First-principles data

| Compound | Space group | Functional | Shear modulus [GPa] | Young's modulus [GPa] |
|---|---|---|---|---|
| monoclinic Fe3GaO4F4 | Pm | r2SCAN+U | 66 | 172 |